DFT results

crystal, space group, theory, result
BaRuF6, "P-1, #2", r²SCAN, elastic constant (C11) 63.8 GPa; elastic constant (C12) 32.7 GPa; elastic constant (C13) 32.0 GPa; elastic constant (C22) 69.0 GPa; elastic constant (C23) 31.0 GPa; elastic constant (C33) 61.0 GPa
SrNiGa4, "Cmcm, #63", r²SCAN, plasma frequency 5.09 eV; rms Fermi velocity 7.38 ×10⁵ m/s; resistivity times mean free path 15.1 ×10⁻¹⁶ Ω m²; lowest plasma frequency 3.83 eV; highest plasma frequency 6.28 eV; resistivity times mean free path along best axis 10.1 ×10⁻¹⁶ Ω m²
Ag6IrF12, R-3, r²SCAN, "electrons per atom (filled shells, Ag 4d) 9.7; band centre from the Fermi level (filled shells, Ag 4d) -1.78 eV; electrons per atom (filled shells, Ir 5d) 6.5; band centre from the Fermi level (filled shells, Ir 5d) -3.44 eV; electrons per atom (filled shells, F 2p) 5.6; band centre from the Fermi level (filled shells, F 2p) -4.61 eV"
Sr2CaSn9, "P4/mmm, #123", r²SCAN, states at the Fermi level 0.22 per eV per atom